DFT results

## ScNiPdIn (space group F-43m)
r2SCAN results
lowest ω_opt(Γ) (< 0 if imaginary): 103.2 cm^-1